Simulation summary

ωB97M-V//r2SCAN+rVV10 run on Hf(NMe2)4 adsorbed on GaN(0001), with H on three in four of the top Ga atoms, undissociated, 0.95 molecules/nm² (remark: not checked against measurements; the slab has an unscreened polarization field; a bond of the surface opens) finished: adsorption energy (negative if bound) = -3.08 eV
optB88-vdW//rev-vdW-DF2 run on HCOOH adsorbed on Rh(111) precovered with 3.0 CH2CHCH2 per nm², 1.01 nm² cell (remark: the same calculation in rev-vdW-DF2 missed its lab check on clean surfaces) finished: adsorption energy E_ads (negative = bound) = -0.67 eV
RPBE//rev-vdW-DF2 run on AlCl3 on Al/Ni-terminated NiAl(110) with 3.0 Me-amd nm⁻² preadsorbed, 1.64 nm² cell, Me-amd: N,N'-dimethylacetamidinate (remark: the same calculation in rev-vdW-DF2 missed its lab check on clean surfaces) finished: adsorption energy E_ads (negative = bound) = 1.99 eV
rev-vdW-DF2//r2SCAN+rVV10 run on O3 adsorbed on fluorinated wurtzite ZnO(0001), with 5.6 bridging F per nm², coverage 0.92 per nm², intact (remark: not checked against measurements; the gap nearly closes, so it's sensitive to the cell and method; the slab has an unscreened polarization field; a bond of the surface opens) finished: adsorption energy (negative if bound) = -0.83 eV
optB88-vdW//rev-vdW-DF2 run on SiH2Cl2 adsorbed on the Si-terminated NiSi2(111) surface precovered with 15.6 Si atoms/nm², in-plane cell area 1.15 nm² (remark: the same calculation in rev-vdW-DF2 missed its lab check on clean surfaces) finished: adsorption energy E_ads (negative = bound) = -0.40 eV, coverage-induced change in adsorption energy from the clean surface (positive if weaker) = 0.05 eV
rev-vdW-DF2 run on adsorbed AlH(CH3)2 on IrAl(110) (mixed Al/Ir termination, Cl precoverage 7.8 nm⁻²), in-plane cell area 1.02 nm² (remark: this method missed its lab check on clean surfaces; an adsorbed state may be short-lived; it may split as it lands) finished: adsorption energy E_ads (negative = bound) = -1.67 eV
HSE06-D3//r2SCAN+rVV10 run on GaMe3 adsorbed on bare zinc-blende ZnS(110), coverage 0.82 per nm², intact (remark: the same calculation in r2SCAN+rVV10 missed its lab check) finished: adsorption energy (negative if bound) = -1.10 eV
r2SCAN+rVV10 run on CoCp2 adsorbed on fluorinated anatase TiO2(101), with 5.2 terminal F and 5.2 bridging F per nm², undissociated, 0.86 molecules/nm² (remark: not checked against measurements; a self-trapped state could be lower; the gap nearly closes, so it's sensitive to the cell and method) finished: adsorption energy (negative if bound) = -2.56 eV
ωB97M-V//r2SCAN+rVV10 run on Ta(NMe2)5 adsorbed on fluorinated bixbyite In2O3(111), with 3.4 bridging F per nm², coverage 0.56 per nm², intact (remark: not checked against measurements; a bond of the surface opens) finished: adsorption energy (negative if bound) = -2.17 eV
HSE06-D3//r2SCAN+rVV10 run on trimethylgallium molecule adsorbed on the bare (100) surface of NiO, undissociated, 0.73 molecules/nm² (remark: not checked against measurements; no Hubbard U) finished: adsorption energy (negative if bound) = -1.56 eV
RPBE//rev-vdW-DF2 run on AlH3(N(CH3)3) adsorbed on Al-terminated RuAl(100) precovered with 2.5 (EtCp) per nm², in-plane cell area 1.61 nm² (remark: the same calculation in rev-vdW-DF2 missed its lab check on clean surfaces; the layer rearranges into a higher form than its reference, and a lower one may exist; the search may have missed a lower arrangement of the layer) finished: adsorption energy E_ads (negative = bound) = 0.44 eV
HSE06-D3//r2SCAN+rVV10 run on PH3 on clean monoclinic ZrO2(001), undissociated, 0.93 molecules/nm² (remark: not checked against measurements; the surface is metastable, as it has a lower form) finished: adsorption energy (negative if bound) = -0.96 eV
optB88-vdW//rev-vdW-DF2 run on SiH2I2 adsorbed on Si-terminated IrSi(011) (axes b < a < c) precovered with 19.1 Ir per nm², 1.57 nm² cell (remark: the same calculation in rev-vdW-DF2 missed its lab check on clean surfaces; it may split as it lands) finished: adsorption energy E_ads (negative = bound) = -1.60 eV
optB88-vdW//rev-vdW-DF2 run on SiH3Cl adsorbed on Si-terminated MnP-type RhSi(011) (axes b < a < c) precovered with 4.4 PF3 per nm², in-plane cell area 1.58 nm² (remark: the same calculation in rev-vdW-DF2 missed its lab check on clean surfaces; an adsorbed state may be short-lived) finished: adsorption energy E_ads (negative = bound) = -0.42 eV
r2SCAN+rVV10//rev-vdW-DF2 run on adsorbed HCOOH on Ru(0001) with preadsorbed O at 9.8 atoms/nm², in-plane cell area 1.02 nm² (remark: the same calculation in rev-vdW-DF2 missed its lab check on clean surfaces) finished: adsorption energy E_ads (negative = bound) = -1.21 eV, coverage-induced change in adsorption energy from the clean surface (positive if weaker) = -0.19 eV
ωB97M-V//r2SCAN+rVV10 run on EtNH2 adsorbed on bare monoclinic HfO2(-111), undissociated, 0.76 molecules/nm² finished: adsorption energy (negative if bound) = -1.71 eV
RPBE//rev-vdW-DF2 run on TaF5 adsorbed on the CH3-precovered Si-terminated TaSi2(10-12) surface (6.5 CH3/nm²), in-plane cell area 1.53 nm² (remark: the same calculation in rev-vdW-DF2 missed its lab check on clean surfaces; the surface itself rearranges) finished: adsorption energy E_ads (negative = bound) = 0.30 eV
RPBE run on OH on unpassivated IrO2(110), undissociated, 0.83 molecules/nm² (remark: the same calculation in r2SCAN+rVV10 missed its lab check; the thin slab distorts) finished: adsorption energy (negative if bound) = -2.99 eV
rev-vdW-DF2 run on CH3CH2OH adsorbed on Mo(110) precovered with 2.3 acac per nm², 1.75 nm² cell, acac: acetylacetonate (remark: this method missed its lab check on clean surfaces; the layer has a lower arrangement that the search missed) finished: adsorption energy E_ads (negative = bound) = -0.92 eV
HSE06-D3//r2SCAN+rVV10 run on atomic N adsorbed on fluorinated α-Al2O3(0001), with 5.1 terminal F and 5.1 bridging F per nm², coverage of 0.73 nm⁻² (remark: not checked against measurements; a bond of the surface opens) finished: adsorption energy (negative if bound) = -0.17 eV, E(adsorbate/surface) − E(surface) − ½E(N2) = 4.73 eV
optB88-vdW//rev-vdW-DF2 run on adsorbed SiH4 on NiSi(111) (mixed Ni/Si termination, Cl precoverage 6.9 nm⁻²), in-plane cell area 1.16 nm² (remark: the same calculation in rev-vdW-DF2 missed its lab check on clean surfaces) finished: adsorption energy E_ads (negative = bound) = -0.30 eV
rev-vdW-DF2//r2SCAN+rVV10 run on WCl5 adsorbate on a substrate-free WS2 monolayer, undissociated, 0.72 molecules/nm² (remark: not checked against measurements) finished: adsorption energy (negative if bound) = -0.45 eV
RPBE-D3//r2SCAN+rVV10 run on CO* on bixbyite Y2O3(111) fluorinated to 9.3 F per nm², undissociated, 0.52 molecules/nm² (remark: not checked against measurements; one of several forms of this termination) finished: adsorption energy (negative if bound) = -0.24 eV
optB88-vdW//rev-vdW-DF2 run on CH2CCHCCH on a ScSi(010) surface terminated by both Sc and Si atoms (indexed with c < a < b) (remark: the same calculation in rev-vdW-DF2 missed its lab check) finished: adsorption energy E_ads (negative = bound) = -3.62 eV, formation energy ΔEf with respect to gaseous CH4 and H2 = 5.62 eV